formula & functional & remark & thermodynamic threshold energy at 0 K [eV] \\
\hline
reaction Co(CO)4(g) + e⁻ → Co(CO)3(g) + CO⁺(g) + 2e⁻ & PBE0-D3(BJ)//ωB97X-D3(BJ) & not checked against measurements & 15.24 \\